Compound, Space group, Method, Remark, Absorption threshold for vertical transitions at α = 1 μm⁻¹ [eV], Calculated absorption onset relative to the band gap [eV], Absorption threshold for vertical transitions at α = 10 μm⁻¹ [eV], Absorption coefficient at 589 nm from direct transitions [per μm], Ideal solar conversion efficiency of a 0.5 micron thick PV cell without phonon-assisted absorption [%]
C9H9ClCuN5, P-1, r2SCAN+rVV10 shifted to the HSE06 gap, -, 3.99, 0.20, 4.81, 0.00, 0.0
orthorhombic Y2ZrO5, "Pnma, no. 62", r2SCAN shifted to the HSE06 gap, -, 5.41, 0.71, 6.17, 0.00, 0.0
monoclinic GeTaF7, "P21/m, no. 11", r2SCAN+rVV10 shifted to the HSE06 gap, -, 5.91, 0.04, 6.03, 0.00, 0.0
orthorhombic KBe2AsH2, "Cmcm, no. 63", r2SCAN shifted to the HSE06 gap, -, 3.76, 0.63, 4.46, 0.00, 0.7
monoclinic MgMn2(PO4)2, "C2/c, no. 15", r2SCAN+U shifted to the HSE06 gap, -, 5.79, 1.04, 7.20, 0.00, 0.0
NaHf2(AsO4)3, R-3c, r2SCAN shifted to the HSE06 gap, -, 6.91, 0.71, 7.25, 0.00, 0.0
monoclinic C15H18O7, "P21, no. 4", r2SCAN+rVV10 shifted to the HSE06 gap, -, 5.05, 0.01, 5.08, 0.00, 0.0
LiSrAlF6 (LiSAF), -, r2SCAN shifted to the HSE06 gap, -, 9.99, 0.25, 10.44, 0.00, 0.0
monoclinic CaTiSi2O7, "C2, no. 5", r2SCAN shifted to the HSE06 gap, -, 4.94, 0.07, 5.16, 0.00, 0.0
C13H10CdFNO5, P-1, r2SCAN+rVV10 shifted to the HSE06 gap, -, 4.48, 0.15, 4.93, 0.00, 0.0
SrPb5Br12, C2/m, r2SCAN+rVV10 shifted to the HSE06 gap, -, 3.93, 0.53, 4.41, 0.00, 0.5
orthorhombic NiSeO4, "Cmcm, no. 63", r2SCAN+U shifted to the HSE06 gap, -, 5.11, 0.66, 5.45, 0.00, 0.0
triclinic C13H15NO4, "P-1, no. 2", r2SCAN+rVV10 shifted to the HSE06 gap, -, 3.90, 0.09, 3.95, 0.00, 0.1
MnFeP4O12, C2/c, r2SCAN+U shifted to the HSE06 gap, -, 5.62, 1.19, 7.49, 0.00, 0.0
monoclinic AgFeP2O7, "P21/c, no. 14", r2SCAN+U shifted to the HSE06 gap, -, 3.43, 0.01, 3.49, 0.00, 1.6
triclinic Mg2As2O5, "P-1, no. 2", r2SCAN shifted to the HSE06 gap, -, 4.42, 0.22, 5.07, 0.00, 0.0
beta-Na2U2O7, -, r2SCAN shifted to the HSE06 gap, -, 3.86, 0.23, 4.28, 0.00, 0.2
PbZrBr6, C2/m, r2SCAN+rVV10 shifted to the HSE06 gap, -, 3.29, 0.02, 3.36, 0.00, 2.3
CaSiN2, Pna21, r2SCAN shifted to the HSE06 gap, -, 5.11, 0.30, 5.41, 0.00, 0.0
monoclinic BaCoNbO5, "C2/c, no. 15", r2SCAN+U shifted to the HSE06 gap, -, 2.77, 0.11, 3.35, 0.00, 6.5
LiNdTiO4, P4/nmm, r2SCAN shifted to the HSE06 gap, 4f levels left out, 4.38, 0.31, 5.31, 0.00, 0.0
monoclinic RaHgF4, "C2/c, no. 15", r2SCAN shifted to the HSE06 gap, -, 5.21, 0.85, 5.97, 0.00, 0.0
orthorhombic CoF2, "Pnma, no. 62", r2SCAN+U shifted to the HSE06 gap, -, 5.42, 0.30, 7.03, 0.00, 0.0
orthorhombic Zr3O3N2, "Cmc21, no. 36", r2SCAN shifted to the HSE06 gap, -, 4.17, 0.08, 4.55, 0.00, 0.0
orthorhombic CeZr2F11, "Ibam, no. 72", r2SCAN+U shifted to the HSE06 gap, -, 5.07, 0.81, 9.44, 0.00, 0.0
triclinic InPuSn2Cl8, "P-1, no. 2", r2SCAN+rVV10 shifted to the HSE06 gap, -, 3.22, 0.39, 5.10, 0.00, 1.6
tetragonal NaBaSeF, "P4/nmm, no. 129", r2SCAN+rVV10 shifted to the HSE06 gap, -, 3.88, 0.02, 4.42, 0.00, 0.1
orthorhombic Cs2VF6, "Cmcm, no. 63", r2SCAN+U shifted to the HSE06 gap, -, 6.13, 2.72, 6.52, 0.00, 0.3
Mg3MnS4, P2/c, r2SCAN shifted to the HSE06 gap, -, 3.75, 0.29, 4.58, 0.00, 0.5
NaHgBrF2, P21/m, r2SCAN+rVV10 shifted to the HSE06 gap, -, 3.69, 0.16, 4.34, 0.00, 0.6
triclinic RbPuGe2Br8, "P-1, no. 2", r2SCAN+rVV10 shifted to the HSE06 gap, -, 3.51, 0.60, 4.78, 0.00, 1.4
C2HO2Br3, C2/c, r2SCAN+rVV10 shifted to the HSE06 gap, -, 4.86, 0.07, 5.11, 0.00, 0.0